Simulation summary

(100)-oriented Ti2VPd8 surface [C2/m, no. 12], 13.1 Å film by r²SCAN (remark: doubtful: it includes the strain energy of another functional's geometry) → surface energy γ 2.11 J/m²
(110)-oriented VIr3In2 surface [P4/mmm, no. 123], 8.2 Å film by SevenNet-0 (machine-learned potential) → surface energy γ 1.25 J/m²
(110)-oriented MnAuAg surface [I4mm, no. 107], 11.8 Å film by LDA (remark: doubtful: it includes the strain energy of another functional's geometry) → surface energy γ 1.67 J/m²
(100)-oriented GaAl2As3 surface [Cmc21, no. 36], 12.0 Å film by HSE06 → surface energy γ 0.74 J/m²
Cu2Ge3O8 [C2/m], (100) surface, 4.8 Å film by HSE06 (remark: not the ground state) → surface energy γ 0.56 J/m²
Li2O [P42/mnm], (110) surface, 9.1 Å film by HSE06 → surface energy γ 0.72 J/m²
(110)-oriented NiTaO4 surface [I41md, no. 109], 9.3 Å film by r²SCAN+rVV10 (remark: doubtful: it includes the strain energy of another functional's geometry) → surface energy γ 1.32 J/m²
(010)-oriented AuAg3 surface [Cmcm, no. 63], 9.9 Å film by SevenNet-l3i5 (machine-learned potential) → surface energy γ 0.67 J/m²
(010)-oriented Y2LuScO6 surface [P21/c, no. 14], 5.5 Å film by HSE06 → surface energy γ 1.39 J/m²
(100)-oriented RbCa2Cl5 surface [Immm, no. 71], 4.2 Å film by HSE06 → surface energy γ 0.15 J/m²
(010)-oriented TlF surface [Pmmn, no. 59], 13.3 Å film by PBEsol → surface energy γ 0.18 J/m²
(10-10)-oriented ordered HfAs0.5P0.5 surface [R-3m, no. 166], 5.3 Å film by r²SCAN (remark: doubtful: it includes the strain energy of another functional's geometry) → surface energy γ 1.93 J/m²